Calculations on Na6CrFeSi2C2O14 (Pm, #6) with HSE06 (remark: not the ground state) yield a total magnetic moment per atom of 0.31 Bohr magnetons per atom. Calculations on a neutral native gold interstitial (Au_{i}) in NaAuPbSe2 (P-1, #2) (30-atom cell, from the pure elements) with r2SCAN+SOC (remark: doubtful: it includes the strain energy of another functional's geometry) yield a formation energy E_f of 1.51 eV.